First-principles data

Compound; Symmetry; Method; Remark; Result
Ga3InSb4 at −2% strain; -; VASP (HSE06, coarse mesh); -; "log10 of the direct electron-electron-hole Auger recombination coefficient -28.95 cm⁶/s; direct hole Auger coefficient Cp (log10) -27.16 cm⁶/s; energy offset of the lowest satellite valley (X or L) 0.239 eV"
Rh2PbSi; Pmmn; r²SCAN; -; "ρ 10.63 g/cm3; decomposition energy ΔE_d (compound minus competing phases) 13 meV per atom; cohesive energy 5.16 eV/atom; DOS at the Fermi level 0.30 per eV per atom"
BaBe3O4; P-62c; r²SCAN; -; "electron self-trapping energy 0.49 eV; depth of the electron polaron state below the conduction band minimum 1.62 eV"
AcOSe; Cmce; r2SCAN, with faces that PET-OMat relaxed and DFT didn't; -; formation energy ΔE_f of a 5 nm nanocrystal, based on slabs optimized with a machine-learning force field alone -2.730 eV/atom
LiAcTe2; Fm-3m; r2SCAN+rVV10; -; atomic volume 31 Å^3/atom
SrAl2S4; Cccm; PBEsol, at the ground state's structure; -; estimated energy separation from the Ce³⁺ 5d state to the conduction band minimum 1.84 eV
K2Li3YO4; P-1; r2SCAN+rVV10; -; atomic volume 13 Å^3/atom
RaYPt2; Pmmn; r²SCAN; -; "ρ 10.64 g/cm3; cohesive energy 5.22 eV/atom; DOS at the Fermi level 0.545 per eV per atom"
AcSb; Fm-3m; GGA-PBE; -; net magnetization 0.0 μB per atom
WSe2: monolayer WSe2 with 2 O added and 1 Se removed, structure 582aaa; -; our DFT code (PBEsol); -; energy relative to the initial configuration 0.08 eV
gallium-doped germanium grown at 800 °C with a dopant concentration of 10^19.92 cm⁻³; -; HSE (25% exact exchange in Si, 33% in Ge) defect energies with mass action; in holes, at the solubility limit; log10 of the doping limit in cm⁻³ 20.64
Co2PtCu; P-3m1; r²SCAN; -; formation energy from the elements -0.1 eV/atom
Pt2In3; P63/mmc; r²SCAN; -; formation energy from the elements -0.5 eV/atom
ThW2O8; I4/m; r²SCAN; -; net magnetization 0.0 μB per atom
IrGaGe3; P3121; r²SCAN; -; formation energy from the elements -0.2 eV/atom
solid solution of 15 mol% CuBr in CuI, Zn-doped at a level of 10^19.5 cm⁻³, after growth at 350 °C with anion share 0.66; -; HSE (33% exact exchange) with PBEsol spin-orbit and vibrational edge shifts; -; acceptor energy level 0.163 eV
TlBiCl6; C2/m; a fit to the RPA's screening (on r2SCAN's bands); -; screening parameter μ 1.18 Å⁻¹
BeAl2O4; Fd-3m; r2SCAN+rVV10; -; net magnetization 0.0 μB per atom
β-CoGa; -; r²SCAN; -; calculated E_gap 0.0 eV
Ba2CuO2Cl; R-3m; the study of doping limits (r2SCAN, against HSE06's band edges); -; "E_pin(p-type) − E_VBM -0.01 eV; E_CBM − E_pin for n-type doping 0.88 eV"
HfGeO4; I41/a; r²SCAN; -; "ρ 8.44 g/cm3; decomposition energy ΔE_d (compound minus competing phases) -18 meV per atom; cohesive energy 6.43 eV/atom"
Li2WO4; Fd-3m; DD-r2SCANH with spin-orbit coupling; -; minimum direct energy gap less the fundamental gap with the dielectric-dependent hybrid DD-r²SCANH 0.03 eV
L11 PtCu; R-3m; r²SCAN; -; atomic volume 14 Å^3/atom
SiO2: α-quartz with 1 C and 2 H added, in charge state +2, structure bba31b; -; our DFT code (PBEsol); -; energy relative to the initial configuration 0.32 eV